Relaxed structures from a DFT study of SiI2CH3 adsorbed on Sc/Si-terminated ScSi(010) (axes c < a < b)

They can include metastable forms and reference structures, such as a clean host or a free molecule. Learned potentials proposed many of the starting structures, and made any amorphous part.

A slab (CH3I2Sc32Si33), relaxed in rev-vdW-DF2 with the first 32 atoms held:
71
Lattice="10.8048 0 0 -0.896 10.7675 0 0 0 25" pbc="T T F"
Sc 0.619 0.673 6
Sc 6.022 0.673 6
Sc 3.096 3.365 6
Sc 8.499 3.365 6
Sc 0.171 6.057 6
Sc 5.574 6.057 6
Sc 2.648 8.749 6
Sc 8.051 8.749 6
Si 3.321 0.673 6.562
Si 8.723 0.673 6.562
Si 0.395 3.365 6.562
Si 5.798 3.365 6.562
Si 2.873 6.057 6.562
Si 8.275 6.057 6.562
Si -0.053 8.749 6.562
Si 5.35 8.749 6.562
Si 4.559 2.019 8.182
Si 9.961 2.019 8.182
Si 1.634 4.711 8.182
Si 7.036 4.711 8.182
Si 4.111 7.403 8.182
Si 9.514 7.403 8.182
Si 1.186 10.095 8.182
Si 6.588 10.095 8.182
Sc 1.858 2.019 8.744
Sc 7.26 2.019 8.744
Sc 4.335 4.711 8.744
Sc 9.738 4.711 8.744
Sc 1.41 7.403 8.744
Sc 6.812 7.403 8.744
Sc 3.887 10.095 8.744
Sc 9.289 10.095 8.744
Sc 4.563 2.022 10.941
Sc 9.966 2.016 10.931
Sc 1.632 4.713 10.948
Sc 7.032 4.713 10.941
Sc 4.101 7.405 10.931
Sc 9.509 7.402 10.947
Sc 1.188 10.093 10.933
Sc 6.588 10.094 10.941
Si 1.864 2.019 11.505
Si 7.258 2.013 11.485
Si 4.334 4.71 11.498
Si 9.736 4.712 11.495
Si 1.402 7.401 11.5
Si 6.812 7.407 11.5
Si 3.892 10.103 11.496
Si 9.287 10.092 11.512
Si 0.634 0.668 13.137
Si 8.506 3.328 13.056
Si 5.543 6.083 13.105
Si 6.026 0.693 13.154
Si 3.112 3.369 13.163
Si 0.161 6.066 13.168
Si 8.047 8.735 13.163
Si 2.643 8.754 13.155
Sc 3.33 0.674 13.585
Sc 0.369 3.377 13.639
Sc 2.864 6.06 13.589
Sc -0.055 8.749 13.591
Sc 5.339 8.761 13.585
Sc 8.734 0.68 13.678
Sc 5.849 3.413 13.67
Sc 8.252 6.002 13.659
Si 9.864 3.519 16.034
I 7.26 4.724 16.19
I 8.89 1.056 16.608
C 10.269 4.069 17.814
H -0.35 5.155 17.808
H 0.397 3.567 18.117
H 9.49 3.847 18.555

A slab (CH3I2Sc32Si33), relaxed in rev-vdW-DF2 with the first 32 atoms held:
71
Lattice="10.8048 0 0 -0.896 10.7675 0 0 0 25" pbc="T T F"
Sc 0.619 0.673 6
Sc 6.022 0.673 6
Sc 3.096 3.365 6
Sc 8.499 3.365 6
Sc 0.171 6.057 6
Sc 5.574 6.057 6
Sc 2.648 8.749 6
Sc 8.051 8.749 6
Si 3.321 0.673 6.562
Si 8.723 0.673 6.562
Si 0.395 3.365 6.562
Si 5.798 3.365 6.562
Si 2.873 6.057 6.562
Si 8.275 6.057 6.562
Si -0.053 8.749 6.562
Si 5.35 8.749 6.562
Si 4.559 2.019 8.182
Si 9.961 2.019 8.182
Si 1.634 4.711 8.182
Si 7.036 4.711 8.182
Si 4.111 7.403 8.182
Si 9.514 7.403 8.182
Si 1.186 10.095 8.182
Si 6.588 10.095 8.182
Sc 1.858 2.019 8.744
Sc 7.26 2.019 8.744
Sc 4.335 4.711 8.744
Sc 9.738 4.711 8.744
Sc 1.41 7.403 8.744
Sc 6.812 7.403 8.744
Sc 3.887 10.095 8.744
Sc 9.289 10.095 8.744
Sc 4.604 2.025 10.937
Sc 1.626 4.752 10.947
Sc 9.494 7.378 10.917
Sc 1.204 10.102 10.925
Sc 6.566 10.081 10.918
Sc 9.979 2.032 10.951
Sc 7.035 4.689 10.958
Sc 4.083 7.404 10.958
Si 1.91 2.066 11.441
Si 7.293 2.008 11.531
Si 4.34 4.723 11.494
Si 9.736 4.705 11.528
Si 1.383 7.434 11.537
Si 6.79 7.383 11.502
Si 3.878 10.095 11.514
Si 9.262 10.064 11.453
Si 0.673 0.677 12.879
Si 3.106 3.384 13.035
Si 6.065 0.63 13.095
Si 0.117 6.109 13.116
Si 8.036 8.732 13.136
Si 8.522 3.356 13.196
Si 5.544 6.029 13.183
Si 2.635 8.775 13.188
Sc 8.254 6.058 13.606
Sc 5.346 8.738 13.6
Sc 8.808 0.643 13.671
Sc 5.758 3.286 13.737
Sc 2.794 6.02 13.746
Sc -0.097 8.864 13.675
Sc 3.335 0.764 13.769
Sc 0.484 3.363 13.832
Si 0.36 0.781 15.155
H 0.355 9.081 15.896
C 0.532 10.173 16.083
H 1.628 10.304 16.093
I 4.69 2.003 16.165
I 1.66 4.92 16.184
H 0.212 10.285 17.133

A slab (CH3I2Sc32Si33), relaxed in rev-vdW-DF2 with the first 32 atoms held:
71
Lattice="10.8048 0 0 -0.896 10.7675 0 0 0 25" pbc="T T F"
Sc 0.619 0.673 6
Sc 6.022 0.673 6
Sc 3.096 3.365 6
Sc 8.499 3.365 6
Sc 0.171 6.057 6
Sc 5.574 6.057 6
Sc 2.648 8.749 6
Sc 8.051 8.749 6
Si 3.321 0.673 6.562
Si 8.723 0.673 6.562
Si 0.395 3.365 6.562
Si 5.798 3.365 6.562
Si 2.873 6.057 6.562
Si 8.275 6.057 6.562
Si -0.053 8.749 6.562
Si 5.35 8.749 6.562
Si 4.559 2.019 8.182
Si 9.961 2.019 8.182
Si 1.634 4.711 8.182
Si 7.036 4.711 8.182
Si 4.111 7.403 8.182
Si 9.514 7.403 8.182
Si 1.186 10.095 8.182
Si 6.588 10.095 8.182
Sc 1.858 2.019 8.744
Sc 7.26 2.019 8.744
Sc 4.335 4.711 8.744
Sc 9.738 4.711 8.744
Sc 1.41 7.403 8.744
Sc 6.812 7.403 8.744
Sc 3.887 10.095 8.744
Sc 9.289 10.095 8.744
Sc 4.537 2.005 10.918
Sc 9.98 2.026 10.925
Sc 1.679 4.717 10.938
Sc 9.505 7.444 10.947
Sc 6.569 10.07 10.917
Sc 7.054 4.724 10.95
Sc 4.111 7.381 10.958
Sc 1.158 10.096 10.958
Si 9.79 4.758 11.44
Si 1.849 2.02 11.514
Si 7.234 1.988 11.453
Si 4.369 4.699 11.531
Si 1.415 7.415 11.494
Si 6.811 7.397 11.528
Si 3.865 10.075 11.501
Si 9.263 10.126 11.537
Si 8.552 3.37 12.877
Si 0.181 6.075 13.034
Si 6.007 0.656 13.135
Si 3.14 3.323 13.095
Si 7.997 8.801 13.115
Si 0.606 0.699 13.187
Si 5.597 6.047 13.197
Si 2.619 8.722 13.182
Sc 3.317 0.662 13.601
Sc 5.329 8.749 13.606
Sc 8.679 0.789 13.675
Sc 5.884 3.334 13.672
Sc 2.833 5.978 13.738
Sc -0.131 8.712 13.746
Sc 0.409 3.455 13.77
Sc 8.364 6.055 13.832
Si 8.244 3.469 15.155
H 9.183 1.008 15.884
C 9.334 2.104 16.073
H 10.427 2.257 16.086
I 1.767 4.7 16.165
I 9.54 7.611 16.184
H 9.014 2.207 17.125

A slab (CH3I2Sc32Si33), relaxed in rev-vdW-DF2 with the first 32 atoms held:
71
Lattice="10.8048 0 0 -0.896 10.7675 0 0 0 25" pbc="T T F"
Sc 0.619 0.673 6
Sc 6.022 0.673 6
Sc 3.096 3.365 6
Sc 8.499 3.365 6
Sc 0.171 6.057 6
Sc 5.574 6.057 6
Sc 2.648 8.749 6
Sc 8.051 8.749 6
Si 3.321 0.673 6.562
Si 8.723 0.673 6.562
Si 0.395 3.365 6.562
Si 5.798 3.365 6.562
Si 2.873 6.057 6.562
Si 8.275 6.057 6.562
Si -0.053 8.749 6.562
Si 5.35 8.749 6.562
Si 4.559 2.019 8.182
Si 9.961 2.019 8.182
Si 1.634 4.711 8.182
Si 7.036 4.711 8.182
Si 4.111 7.403 8.182
Si 9.514 7.403 8.182
Si 1.186 10.095 8.182
Si 6.588 10.095 8.182
Sc 1.858 2.019 8.744
Sc 7.26 2.019 8.744
Sc 4.335 4.711 8.744
Sc 9.738 4.711 8.744
Sc 1.41 7.403 8.744
Sc 6.812 7.403 8.744
Sc 3.887 10.095 8.744
Sc 9.289 10.095 8.744
Sc 9.97 1.978 10.947
Sc 6.991 4.705 10.937
Sc 4.133 7.416 10.918
Sc 9.495 7.395 10.925
Sc 1.206 10.119 10.917
Sc 4.56 2.04 10.958
Sc 1.616 4.697 10.951
Sc 6.616 10.094 10.958
Si 9.685 4.664 11.441
Si 1.86 2.025 11.528
Si 7.255 2.007 11.494
Si 4.302 4.722 11.531
Si 1.437 7.433 11.453
Si 6.821 7.402 11.514
Si 3.91 10.114 11.502
Si 9.316 10.063 11.537
Si 0.118 6.052 12.879
Si 8.489 3.346 13.035
Si 0.674 0.621 13.116
Si 5.53 6.099 13.095
Si 2.663 8.765 13.136
Si 6.051 0.7 13.183
Si 3.074 3.374 13.196
Si 8.064 8.722 13.188
Sc 3.341 0.672 13.606
Sc 5.353 8.76 13.601
Sc 8.801 0.709 13.746
Sc 5.838 3.444 13.737
Sc 2.787 6.086 13.671
Sc -0.009 8.633 13.675
Sc 0.306 3.367 13.832
Sc 8.26 5.966 13.769
Si 0.431 5.949 15.156
H -0.47 8.415 15.892
H 9.07 7.185 16.098
C 10.166 7.322 16.083
I 9.935 1.81 16.184
I 6.905 4.726 16.165
H -0.315 7.216 17.132
